Computed values

formula & space group & case & theory & remark & result \\
\hline
monoclinic hafnia & No. 14 & $\mathrm{Cu_{Hf}}$ center, spin magnetic moments of 1 and 2 μB in charge states 0 and -1, respectively, metastable in charge state -1 & HSE06 & the same atoms are lower as another defect; such values missed their lab check & relaxation energy in charge state 0, from the equilibrium geometry of charge state -1 1.09 eV; Huang–Rhys factor in charge state 0, starting from the geometry of charge state -1 24; effective phonon energy ħΩ in charge state 0, along the 0/-1 configuration coordinate 39 meV; relaxation energy in charge state -1, from the equilibrium geometry of charge state 0 1.16 eV; Huang–Rhys factor in charge state -1, starting from the geometry of charge state 0 27; effective phonon energy ħΩ in charge state -1, along the 0/-1 configuration coordinate 37 meV \\
diamond cubic silicon & No. 227 & $\mathrm{Al_{Si}}$-$\mathrm{Vac_{Si}}$, net spin moment: 1 μB for charge 0, 2 μB for charge -1 & HSE06 & the spin is unsure; such values missed their lab check & relaxation energy in charge state 0, from the equilibrium geometry of charge state -1 0.04 eV; Huang–Rhys factor in charge state 0, starting from the geometry of charge state -1 4.5; effective phonon energy ħΩ in charge state 0, along the 0/-1 configuration coordinate 9 meV; relaxation energy in charge state -1, from the equilibrium geometry of charge state 0 0.09 eV; Huang–Rhys factor in charge state -1, starting from the geometry of charge state 0 7.2; effective phonon energy ħΩ in charge state -1, along the 0/-1 configuration coordinate 12 meV \\
α-quartz silicon dioxide & - & $\mathrm{Mg_{Si}}$ center, net spin moment: 0 μB for charge 0, 1 μB for charge -1 & HSE06 & it has rearranged away from the named sites; a lower electronic state was found; such values missed their lab check & relaxation energy in charge state 0, from the equilibrium geometry of charge state -1 2.18 eV; relaxation energy in charge state -1, from the equilibrium geometry of charge state 0 5.64 eV \\
4H-SiC & P63mc & interstitial Au, net spin 0 μB at charge +1 and 1 μB at charge 0, in a metastable form at charge +1 & HISS & one charge is never the lowest (negative U); such values missed their lab check & relaxation energy in charge state +1, from the equilibrium geometry of charge state 0 0.78 eV; Huang–Rhys factor in charge state +1, starting from the geometry of charge state 0 30; effective phonon energy ħΩ in charge state +1, along the +1/0 configuration coordinate 23 meV; relaxation energy in charge state 0, from the equilibrium geometry of charge state +1 0.82 eV; Huang–Rhys factor in charge state 0, starting from the geometry of charge state +1 31; effective phonon energy ħΩ in charge state 0, along the +1/0 configuration coordinate 24 meV \\
beta-silicon nitride & No. 176 & $\mathrm{Ge_{Si}}$-$\mathrm{Vac_{N}}$, 3-coordinate N site, mean N–Si bond length 1.74 Å, spin-only moments 0 μB (charge -1) and 1 μB (charge -2), charge -1 in a higher-lying local minimum & HISS & such values missed their lab check & relaxation energy in charge state -1, from the equilibrium geometry of charge state -2 1.11 eV; Huang–Rhys factor in charge state -1, starting from the geometry of charge state -2 21; effective phonon energy ħΩ in charge state -1, along the -1/-2 configuration coordinate 46 meV; relaxation energy in charge state -2, from the equilibrium geometry of charge state -1 1.01 eV; Huang–Rhys factor in charge state -2, starting from the geometry of charge state -1 21; effective phonon energy ħΩ in charge state -2, along the -1/-2 configuration coordinate 41 meV \\